Computed values

crystal  space group  theory  remark  enthalpy of formation [eV per atom]  lab value
Rb₂HOBr  P2₁/m  DFT-r2SCAN  -  -1.68  -
Mo₂Zn  P3̄m1  SevenNet-l3i5 (machine-learned potential)  -  0.13  -
WRu₂Cu  P4/mmm  DFT-HSE06  doubtful: it includes the strain energy of another functional's geometry  0.30  -
cubic magnesium dioxide  -  DFT-r2SCAN  -  -1.94  formation enthalpy = -148.9 kcal/mol (298 K)
scandium orthotantalate  C2/m  DFT (LDA)  doubtful: it includes the strain energy of another functional's geometry  -3.53  -
Be₂Hg₂STe₃  Pmm2  PET-MAD-S 1.6 (machine-learned potential)  -  -0.34  -
Mg₃GaN₃  P4/mmm  DFT-HSE06  -  -0.41  -
ZrAlGa2  P4/mmm  DFT-HSE06  -  -0.52  -
MgHf₃N  Pm3̄m  vdW-DF  -  -0.70  -
MgNiCu  Imma  TM  doubtful: it includes the strain energy of another functional's geometry  -0.10  -
Hf₂Ti₃ZrN₆  P3̄m1  DFT (LDA)  doubtful: it includes the strain energy of another functional's geometry  -2.15  -
MgPb₃SnS₅  R3m  PET-OMAD-S (machine-learned potential)  -  -0.69  -
Sr₂CuI₆  C2/m  DFT-HSE06  doubtful: it includes the strain energy of another functional's geometry  -1.33  -
ThCr2Si2-type BaRu₂As₂  I4/mmm  DFT-PBEsol  -  -0.70  -
SrVO₂  R3̄m  DFT-HSE06  not the ground state  -2.51  -
YInOSe2  P4/nmm  DFT-r2SCAN  -  -2.01  -